1. Mo_Al near the interface of monolayer MoS2 capped with amorphous Al2O3, a-Al2O3 side, 2.9 Å from interface 1, site with 4 O nearest neighbors: HSE06+D3(BJ) (remark: one site in one model; this method missed its lab check) isotropic 95Mo hyperfine parameter at the most spin-polarized atom in charge state +2 100.2 MHz
2. Al(dmap)Cl2 adsorbed on Al-terminated Ni2Al3(10-11), dmap: 1-dimethylamino-2-propoxide: rev-vdW-DF2 (remark: this method missed its lab check) adsorption energy E_ads (negative = bound) -2.10 eV, formation energy referenced to solid Al and gaseous CH4, H2O, NH3, HCl and H2 -1.60 eV
3. Bi [R-3m], (10-11) surface, A7 structure, 18.7 Å slab, relaxed in the 1×1 cell, cut between atomic planes 2.01 Å apart: r²SCAN (remark: may depend on the slab's thickness) work function Φ 4.36 eV [measured: Bi (rhombohedral, R-3m): work function = 4.34 eV]
4. MgO [Fm-3m], Li on Mg's site next to N on O's site, charge 0, spin 1, about C2v symmetry, nucleus: Mg with 5 O at 2.00 to 2.09 Å and 1 N at 2.25 Å, 2.25 Å from the atom with the most spin: HSE06 (remark: the isotropic part lacks core polarization) ²⁵Mg isotropic hyperfine coupling constant 0.67 MHz, ²⁵Mg axial hyperfine parameter b (A∥ = a + 2b) -0.81 MHz
5. amorphous In-Zn oxide (In:Zn = 1:2), O atom (bonded to 2 In and 2 Zn; 2.82 Å from the defect) at interstitial H (charge -1; as H on metal; nearest metals In at 1.8 Å, Zn at 1.9 Å, Zn at 2.1 Å, In at 2.9 Å and In at 2.9 Å): r²SCAN (remark: such values missed their lab check; a learned potential made the glass; usually not the lowest form at this charge) ¹⁷O quadrupolar coupling constant C_Q 2.38 MHz, EFG tensor asymmetry 0.88
6. Ce-doped Zn2SnO4 (P4122), 6.25% Ce_Zn, 1.5×10²¹ cm⁻³, periodically repeated neutral dopants, site with 4 O neighbors and point symmetry 2, r2SCAN lattice constants of the pristine host, no SOC: HSE06 on r2SCAN geometries (remark: not checked against measurements; unreliable, as the coarse k-mesh may polarize the carriers falsely) magnetic moment per impurity atom 1.1 μB, spin magnetic moment at the Ce site 0.93 μB, magnetization on the sites adjacent to Ce -0.02 μB
7. single Pd-for-Ti substitution 0.4 Å under the mixed Si–Ti termination of TiSi(210), lattice parameters b < c < a: rev-vdW-DF2 height of the palladium atom over the uppermost atoms of the pristine surface -0.55 Å, shift of Pd from its lattice site 0.14 Å, nearest-neighbor Pd–Si distance 2.39 Å, nearest-neighbor Pd–Ti distance 2.96 Å, net Bader charge of Pd -0.68 e, largest atomic displacement in the host lattice 0.08 Å
8. fourth transition state in the aqueous cleavage of the Ge-O bond of Ge(OH)-OGeOH (a cluster model of GeO) by HF with H3O⁺, 3 further explicit waters, etchant at 1 mol/L, its parts already together, associative path; at this point: Ge-O forms and Ge-O breaks: ωB97M-V/SMD//B3LYP-D4 intrinsic atomic orbital partial charge on the central germanium atom 1.01 e, IAO charge on the leaving O -0.86 e, WBI(Ge–O, forming) 0.46
9. 4H-SiC(11-20) dosed from the pristine state to 0.9 adsorbed HF per nm², in-plane supercell area: 1.07 nm2: r2SCAN+rVV10 no. of broken back bonds (whole cell) 0
10. reaction Rh(acac)(cod)* → Rh(acac)* + cod* on Rh(111) precovered with 0.6 acac per nm², 1.57 nm² cell, acac: acetylacetonate, cod: 1,5-cyclooctadiene: harmonic transition-state theory on rev-vdW-DF2 (remark: this method missed its lab check on clean surfaces' barriers; DFT didn't follow the whole path; may be too fast, as any rise to the separated fragments isn't counted) log10 of the forward rate constant in s⁻¹ at 200 °C -4.4, log10 of the forward rate constant in s⁻¹ at 300 °C -1.0, log10 of the forward rate constant in s⁻¹ at 400 °C 1.4, log10 of the reactive uptake coefficient at 300 °C, excluding site blocking by the layer 0.0
11. hexagonal gallium mononitride, Ga–B defect pair (Ga_i–B_Ga), charge +1, Cs symmetry, local vibrational mode: the 2nd highest of 2, in a phonon gap: PBEsol at r2SCAN's lattice (remark: its lab check passed, but had no case like this) ω_harm 481 cm⁻¹
12. c-elemental silicon, Cr–In defect pair (Cr_i–In_Si), charge 0, spin 5/2, about C3v symmetry, nucleus: Si with 4 Si at 2.35 to 2.36 Å, 4.5 Å from the atom with the most spin, mean of 3 alike: PBEsol on HSE06 geometries (remark: the isotropic part lacks core polarization) A_iso(²⁹Si) -3.35 MHz, A_dip(²⁹Si) (A∥ = A_iso + 2A_dip) -0.12 MHz
13. h-BN [P63/mmc], C on B's site next to Si on B's site, at the measured lattice, charge +1, spin 1/2, about C1 symmetry, nucleus: C with 3 N at 1.34 to 1.38 Å, part of the defect, 2.66 Å from the atom with the most spin: PBEsol on HSE06 geometries ¹³C isotropic hyperfine parameter a_iso 2.54 MHz, ¹³C anisotropic hyperfine parameter b (A∥ = a + 2b) 5.16 MHz, spin density integrated over the atom's Voronoi cell 0.043 electrons
14. a-In2O3, O atom (bonded to 3 In; to 4 In without the defect; 2.51 Å from the defect) at an O vacancy holding two H (charge +2; as one H on metal and a hydroxyl; the missing O was bonded to 4 In; nearest metals In at 2.0 Å, In at 2.3 Å, In at 2.4 Å, In at 2.9 Å and In at 4.0 Å): r²SCAN (remark: such values missed their lab check; a learned potential made the glass) ¹⁷O quadrupolar coupling constant C_Q 4.95 MHz, EFG tensor asymmetry 0.22
15. diamond(100)-(2×1) whose dimer atoms each carry one H, with 2.0 HCl adsorbed per nm², in-plane supercell area: 1.01 nm2: r2SCAN+rVV10 (remark: a rebuilt layer, which a real surface needn't reach) mean net atomic charge (Bader) before modification, surface C that gains 1 added Cl neighbours 0.01 e, mean Bader charge of surface C bonded to 1 added Cl, after modification 0.09 e, starting mean length of the surviving C–C back bonds at surface C to which 1 added Cl will be bonded 1.566 Å, ⟨d(C–C)⟩ of the intact back bonds after modification for surface C bonded to 1 of the added Cl atoms 1.573 Å
16. bare Pt(111), band of the antisymmetric Ru-O stretch of O bonded to Pt and Ru (one mode per cell) at the reacting site after the step RuO4 → RuO3* + O*, 1.1 nm² cell: rev-vdW-DF2 (remark: the product may have lower forms) d_avg of the bonds involved in the stretching mode 1.792 Å